Calculated properties

Formula	Symmetry	Method	Result
BaZnAsP	P4/nmm, tetragonal	r²SCAN+rVV10	spectral width of the hyperbolic region 1.43 eV; C*$_{ab}$ 8; CIE L* 56; CIE a* 3; CIE b* -7; smallest principal plasma frequency ħω_p 0.10 eV
Li2AlB4	R-3m	r2SCAN	spectral width of the hyperbolic region 1.18 eV; C*$_{ab}$ 12; CIE L* 70; CIE a* 7; CIE b* 11; smallest principal plasma frequency ħω_p 2.17 eV
SrPd2Ga	R-3m	r2SCAN	spectral width of the hyperbolic region 0.11 eV; C*$_{ab}$ 1; CIE L* 76; CIE a* 1; CIE b* 1; smallest principal plasma frequency ħω_p 2.89 eV
Mg$_2$Tl	I4$_1$/amd, tetragonal	r2SCAN	spectral width of the hyperbolic region 0.00 eV; C*$_{ab}$ 1; CIE L* 93; CIE a* 0.00; CIE b* -1; smallest principal plasma frequency ħω_p 5.58 eV
Zr$_5$In$_2$C$_3$	R$\bar{3}$m, rhombohedral	r2SCAN	spectral width of the hyperbolic region 0.00 eV; C*$_{ab}$ 3; CIE L* 75; CIE a* -1; CIE b* 3; smallest principal plasma frequency ħω_p 1.43 eV
Ca4In3Si	Im-3m	r2SCAN	spectral width of the hyperbolic region 0.00 eV; C*$_{ab}$ 10; CIE L* 82; CIE a* 5; CIE b* 8; smallest principal plasma frequency ħω_p 5.71 eV
In$_4$SiP	P$\bar{3}$m1, trigonal	r2SCAN	spectral width of the hyperbolic region 0.13 eV; C*$_{ab}$ 3; CIE L* 92; CIE a* 1; CIE b* 2; smallest principal plasma frequency ħω_p 1.97 eV
CaPo$_6$Te$_2$	P4/nmm, tetragonal	r2SCAN	spectral width of the hyperbolic region 0.84 eV; C*$_{ab}$ 5; CIE L* 97; CIE a* -1; CIE b* 5; smallest principal plasma frequency ħω_p 0.11 eV
Ra$_2$Ge	Fm$\bar{3}$m, cubic	r2SCAN	spectral width of the hyperbolic region 0.00 eV; C*$_{ab}$ 8; CIE L* 71; CIE a* 3; CIE b* -8; α$_{sol}$ (flat surface) 60 %
AcTe$_3$S	P2$_1$/m, monoclinic	r²SCAN+rVV10	spectral width of the hyperbolic region 2.20 eV; C*$_{ab}$ 4; CIE L* 77; CIE a* 0.00; CIE b* 4; smallest principal plasma frequency ħω_p 0.12 eV
KPt$_2$As$_2$	C2/m, monoclinic	r²SCAN+rVV10	spectral width of the hyperbolic region 0.65 eV; C*$_{ab}$ 9; CIE L* 72; CIE a* -4; CIE b* 8; smallest principal plasma frequency ħω_p 1.13 eV
CaBeAs2	I4/mmm	r2SCAN	spectral width of the hyperbolic region 1.66 eV; C*$_{ab}$ 18; CIE L* 60; CIE a* 16; CIE b* 8; smallest principal plasma frequency ħω_p 0.43 eV